Computed values

compound; case; functional; remark; change in adsorption energy relative to the clean surface (positive = weaker binding) [eV]
AlCl3 adsorbed on Al-terminated RuAl(100) precovered with 1.9 dmbd per nm²; 1.61 nm² cell, dmbd: 2,3-dimethylbutadiene; optB88-vdW//rev-vdW-DF2; "the same calculation in rev-vdW-DF2 missed its lab check on clean surfaces; the clean surface's cell may differ in width"; 0.00
Al(CH3CH(CH2)CH3)3 adsorbed on Al/Ni-terminated NiAl(110) precovered with 1.8 acac per nm²; 1.64 nm² cell, acac: acetylacetonate; rev-vdW-DF2; "this method missed its lab check on clean surfaces; an adsorbed state may be short-lived"; 0.08
AlH(CH₃)₂ adsorbed on the Al-terminated (001) face of θ-CuAl₂ after chlorine preadsorption to 9.6 atoms per nm²; in-plane cell area 1.46 nm²; RPBE//rev-vdW-DF2; "the same calculation in rev-vdW-DF2 missed its lab check on clean surfaces; the surface itself rearranges; the layer rearranges into a higher form than its reference, and a lower one may exist; the layer has a lower arrangement that the search missed; may include a further rebuilding of the surface; it binds differently on the clean surface"; 0.60
HCOOH(ads) on Mo(110) with an initial EtCp coverage of 2.3 per nm²; in-plane cell area 1.75 nm²; rev-vdW-DF2; "this method missed its lab check on clean surfaces; the clean surface's cell may differ in width"; 0.21
atomic H adsorbed on Ru(10-15) precovered with 2.4 acac per nm²; 1.69 nm² cell, acac: acetylacetonate; RPBE//rev-vdW-DF2; "the same calculation in rev-vdW-DF2 missed its lab check on clean surfaces; the clean surface's cell may differ in width"; 0.11
NH₃ adsorbed on the (111) face of rhodium after preadsorption of 1.9 C5H4CH3 groups per nm²; in-plane cell area 1.57 nm²; optB88-vdW//rev-vdW-DF2; "the same calculation in rev-vdW-DF2 missed its lab check on clean surfaces; the clean surface's cell may differ in width"; 0.25
MoO2Cl2 adsorbed on Si-terminated Mo3Si(110) precovered with 7.4 Cl per nm²; 1.35 nm² cell; r2SCAN+rVV10//rev-vdW-DF2; "the same calculation in rev-vdW-DF2 missed its lab check on clean surfaces; the layer rearranges into a higher form than its reference, and a lower one may exist; it may split as it lands"; 1.91
Ir(Me-amd)(CO)2 adsorbed on Ir(111) precovered with 7.4 Si per nm²; 1.61 nm² cell, Me-amd: N,N'-dimethylacetamidinate; r2SCAN+rVV10//rev-vdW-DF2; "the same calculation in rev-vdW-DF2 missed its lab check on clean surfaces; the surface itself rearranges; it binds differently on the clean surface"; 0.28
SiH₂I₂ adsorbed on F-precovered (16.3 nm⁻²) Si-terminated NbSi₂(101̄2); in-plane cell area 1.53 nm²; optB88-vdW//rev-vdW-DF2; "the same calculation in rev-vdW-DF2 missed its lab check on clean surfaces; the surface itself rearranges; it may split as it lands; an adsorbate has partly split; an adsorbed state may be short-lived; the layer has a lower arrangement that the search missed; may include a further rebuilding of the surface; it binds differently on the clean surface"; 0.93
SiH₃SiHSiH₃ adsorbed at Co/Si-terminated CoSi(100) with 1.3 nm⁻² of pre-adsorbed iPr-amd; 1.56 nm² cell, iPr-amd: N,N'-diisopropylacetamidinate; optB88-vdW//rev-vdW-DF2; "the same calculation in rev-vdW-DF2 missed its lab check on clean surfaces; the clean surface's cell may differ in width"; 0.73
atomic H adsorbed on Si-terminated tetragonal MoSi₂(112) precovered with 1.8 C₆H₆ per nm²; in-plane cell area 1.65 nm²; r2SCAN+rVV10//rev-vdW-DF2; "the same calculation in rev-vdW-DF2 missed its lab check on clean surfaces; an adsorbed state may be short-lived; the clean surface's cell may differ in width"; 0.22
Ni(iPr-amd)2 adsorbed on Ni/Si-terminated NiSi(111) precovered with 3.9 I per nm²; 1.54 nm² cell, iPr-amd: N,N'-diisopropylacetamidinate; RPBE//rev-vdW-DF2; "the same calculation in rev-vdW-DF2 missed its lab check on clean surfaces; the clean surface was searched harder than the layer; it binds differently on the clean surface"; 0.63
NiCp(NO) adsorbed on Ni-terminated δ-Ni2Si(100) (axes b < a < c) precovered with 4.8 I per nm²; in-plane cell area 1.05 nm²; rev-vdW-DF2; "this method missed its lab check on clean surfaces; an adsorbate's ring lies on the surface, and has nearly left its metal; it binds differently on the clean surface"; 1.51
Co(CH₂CHCH₂)(CO)₃ adsorbed on Co-precovered (6.1 nm⁻²) Si-terminated CoSi₂(111); in-plane cell area 1.49 nm²; optB88-vdW//rev-vdW-DF2; "the same calculation in rev-vdW-DF2 missed its lab check on clean surfaces; a bond is so stretched that an adsorbate may be little more than its pieces; it binds differently on the clean surface"; -2.08
Al(CH3CH(CH2)CH3)3 adsorbed on Al/Sc-terminated Al3Sc(111) precovered with 6.9 Br per nm²; in-plane cell area 2.03 nm²; optB88-vdW//rev-vdW-DF2; "the same calculation in rev-vdW-DF2 missed its lab check on clean surfaces; it binds differently on the clean surface"; 0.61
AlH(CH₃)₂ adsorbed on the N(CH₃)₂-precovered Al-terminated Al₃Ti(110) surface (3.6 N(CH₃)₂/nm²); in-plane cell area 1.4 nm²; RPBE//rev-vdW-DF2; "the same calculation in rev-vdW-DF2 missed its lab check on clean surfaces; the layer rearranges into a higher form than its reference, and a lower one may exist; an adsorbed state may be short-lived; it may split as it lands; it binds differently on the clean surface"; 0.82
AlI3 adsorbed on Al/Co-terminated CoAl(110) precovered with 6.6 CO per nm²; 0.91 nm² cell; r2SCAN+rVV10//rev-vdW-DF2; "the same calculation in rev-vdW-DF2 missed its lab check on clean surfaces; an adsorbate has partly split; it may split as it lands; a ligand has nearly left the adsorbed molecule; the slab's lower magnetic state isn't used; it binds differently on the clean surface"; 2.21
SiH₃CH₃ adsorbed on the Ti-precovered Si-terminated C54-TiSi₂(111) surface (17.6 Ti/nm²); in-plane cell area 1.36 nm²; r2SCAN+rVV10//rev-vdW-DF2; "the same calculation in rev-vdW-DF2 missed its lab check on clean surfaces; the program warned about an electronic state; an adsorbed state may be short-lived; it may split as it lands; it binds differently on the clean surface"; -1.90
SiHCl2 adsorbed on Si-terminated IrSi(011) (axes b < a < c) precovered with 2.5 CH2CHCH2 per nm²; 1.57 nm² cell; r2SCAN+rVV10//rev-vdW-DF2; "the same calculation in rev-vdW-DF2 missed its lab check on clean surfaces; an adsorbed state may be short-lived"; 0.54
AlCl₃ adsorbed on F-precovered (15.1 nm⁻²) Al-terminated Al₃Ta(110); in-plane cell area 1.4 nm²; optB88-vdW//rev-vdW-DF2; "the same calculation in rev-vdW-DF2 missed its lab check on clean surfaces; the surface itself rearranges; the layer rearranges into a lower form than its reference; it may split as it lands; the search may have missed a lower arrangement of the layer; may include a further rebuilding of the surface; it binds differently on the clean surface"; 0.65